Simulation summary

| compound | space group | system | functional | remark | result |
|---|---|---|---|---|---|
| 2H-AlN | - | defect pair of interstitial H and Sc substituting for Al (Hᵢ–Sc_Al), charge 0, spin 1/2, about Cs symmetry, nucleus: Sc with 1 H at 2.03 Å and 4 N at 2.05 to 2.11 Å, part of the defect, 2.03 Å from the atom with the most spin | PBEsol on HSE06 geometries | this charge is never the stable one | N↑ − N↓ in the atom's Voronoi cell 0.032 electrons |
| clean (1̄11) face of ZrO₂ in the monoclinic phase | - | F atom (bonded to 3 Zr of the surface) of reacted CF2 (split into CF (on O and Zr) and F (on Zr)), surface concentration Γ = 0.75 nm⁻² | HSE06 ΔSCF on r2SCAN+rVV10 geometries | not checked against measurements; other products may be lower | F 1s core-level shift (CLS) from the line of F bound to C in gas-phase CF₂ -6.56 eV |
| second transition state in the aqueous cleavage of the Si-O bond of Si(OSiH3)3-OH (a cluster model of SiO2) by HO2⁻ (keeping its O-O bond) | - | 3 further explicit waters, etchant at 1 mol/L, associative path; at this point: H transfer | ωB97M-V/SMD//B3LYP-D4 | - | Si–O(leaving group) Wiberg bond index 0.39; net atomic charge of the silicon centre from intrinsic atomic orbitals 1.85 e; leaving O atom charge (IAO) -0.75 e |
| theta-Al₂O₃ | - | defect pair of interstitial H and interstitial H (Hᵢ–Hᵢ), charge +1, spin 1/2, about C1 symmetry, nucleus: H with 1 O at 0.97 Å, part of the defect, 2.94 Å from the atom with the most spin | DD-PBE0 on HSE06 geometries | this charge is never the stable one | isotropic hyperfine constant a of the ¹H nucleus 0.10 MHz; axial component b of the ¹H hyperfine tensor (with A∥ = a + 2b) 2.21 MHz; N↑ − N↓ in the atom's Voronoi cell -0.001 electrons |
| (2×1)-reconstructed Si(100) surface with each dimer atom capped by one H | - | V atom (in C6H18N3V; bonded to 3 N, and to Si of the surface) of the adsorbed product of the step Si-H* + V(NMe2)4 → Si-V(NMe2)3* + HNMe2, surface concentration Γ = 0.85 nm⁻² | r2SCAN+rVV10 | the product may have lower forms | V-N bond length (min) 1.83 Å; longest V-N bond distance 1.85 Å; V(adsorbate)-Si(surface) bond distance 2.55 Å; vertical position with respect to the top non-H surface atom prior to adsorption 2.6 Å |
| Al₇BN₈ | Cm | Sc substituting for Al (Sc_Al), ordered alloy, Wyckoff position 4b, coordinated by 4 N at an average distance of 1.90 Å | HSE06 | - | ZPL position for hole capture by a center of charge -1 4.43 eV; lattice relaxation energy for hole capture by the -1 charge state 1.13 eV; average phonon energy for hole capture in charge state -1 82 meV; lower-bound estimate of the Huang–Rhys parameter S for hole trapping in charge state -1 13.7; classical barrier for nonradiative hole capture in charge state -1 2.42 eV; emission peak energy for radiative hole capture in charge state -1 3.31 eV |
| the reaction TiF4* + H* → TiF3* + HF* on Al-terminated γ-TiAl(110) precovered with 8.8 H per nm² | - | 1.37 nm² cell | RPBE//rev-vdW-DF2 | a lower path, on which other bonds change too, may exist; only an estimate, as no saddle converged | ETS − EIS, with the reactants adsorbed separately as the initial state 2.41 eV; change in transition-state energy from the clean surface, with both energies relative to the gas -0.16 eV |
| added V atom in a-W₄N | - | largest-void insertion with ionic relaxation, mean of the per-site values | r²SCAN | this method missed its lab check; a learned potential made the glass; some hops end in hardly any well; single hops understate the barrier to diffusion | lowest single-hop migration barrier 1.72 eV; E_sol(TS) of the lowest-barrier hop, ref. bulk V 1.72 eV |
| amorphous In-Zn-O with In:Zn = 5:1 | - | O atom (bonded to 4 In; 2.22 Å from the defect) at interstitial H (charge -1; as H on metal; nearest metals In at 1.8 Å, In at 1.9 Å, In at 2.1 Å, Zn at 3.1 Å and In at 3.4 Å) | HSE06 on r2SCAN geometries | such values missed their lab check; a learned potential made the glass; the structure isn't a minimum in HSE06; usually not the lowest form at this charge | ¹⁷O quadrupolar coupling constant C_Q -2.53 MHz |
| PbS | Fm-3m | cleavage on the (111) plane, cut between atomic planes 1.73 Å apart, with Pb outermost on one side and S on the other | r²SCAN | - | rigid decohesion energy at an opening of 0.15 Å 0.039 J/m^2; rigid decohesion energy at an opening of 0.3 Å 0.146 J/m^2; rigid decohesion energy at an opening of 0.45 Å 0.306 J/m^2; rigid decohesion energy at an opening of 0.6 Å 0.506 J/m^2; rigid decohesion energy at an opening of 0.8 Å 0.809 J/m^2; rigid decohesion energy at an opening of 0.95 Å 1.049 J/m^2 |
| the reaction NiCl2* → NiCl* + Cl* on Al/Ni-terminated NiAl(110) precovered with 3.2 CH3CH(CH2)CH3 per nm² | - | 0.94 nm² cell | r2SCAN+rVV10//rev-vdW-DF2 | the same calculation in rev-vdW-DF2 missed its lab check on clean surfaces' barriers; it may split as it lands | Ea from the adsorbed reactant 0.33 eV |
| loss of one H atom from adsorbed CH₂NH to the Si/Ti-terminated Ti₅Si₃(0001) surface, leaving CH₂N* and H* | - | - | rev-vdW-DF2 | not checked against measurements; the program warned about an electronic state | ΔE_rxn (species adsorbed separately) -1.58 eV |
| amorphous In-Zn oxide (In:Zn = 1:5) | - | Zn atom (bonded to 4 O; 2.70 Å from the defect) at an O vacancy (charge 0; the missing O was bonded to 4 Zn; nearest metals Zn at 1.6 Å, Zn at 1.8 Å, Zn at 1.8 Å, Zn at 2.2 Å and Zn at 2.7 Å) | r²SCAN | such values missed their lab check; a learned potential made the glass; it may ionize in a larger cell | ⁶⁷Zn quadrupole coupling constant (C_Q) 8.2 MHz; η (EFG) 0.83 |
| reaction dmap* → CH3N(CH3)CH2C(CH3)O* + H* on Ni-terminated δ-Ni2Si(100) (axes b < a < c) precovered with 15.3 Si per nm² | - | 1.05 nm² cell, dmap: 1-dimethylamino-2-propoxide | harmonic transition-state theory on optB88-vdW//rev-vdW-DF2 | the same calculation in rev-vdW-DF2 missed its lab check on clean surfaces' barriers; a structure isn't fully relaxed | log10 of the forward rate constant in s⁻¹ at 200 °C -6.8; log10 of the forward rate constant in s⁻¹ at 300 °C -3.2; log10 of the forward rate constant in s⁻¹ at 400 °C -0.7 |
| wurtzite GaN | P6₃mc | defect pair of Li substituting for Ga and Al substituting for Ga (Li_Ga–Al_Ga), charge 0, spin 1, about C1 symmetry, nucleus: Ga with 4 N at 1.93 to 1.95 Å, 1.95 Å from the atom with the most spin, the higher in isotropic coupling's size of 2 such | r2SCAN on HSE06 geometries | - | nuclear quadrupole coupling constant (NQCC) of gallium-69 11.3 MHz; N↑ − N↓ in the atom's Voronoi cell -0.006 electrons |
| P_Al at the CSL interface between NiAl(110) and bilayer graphene | - | substitution at the most open Al site, coverage one solute per 1.04 nm², 9:20 surface-cell coincidence, twist 30°, graphene strained 0.8%/-1.2% | r2SCAN+rVV10 | not checked against measurements; an idealized interface, with no sites tried inside the graphene | ΔE_seg from a substitutional site in bulk NiAl (negative = attractive) -1.13 eV |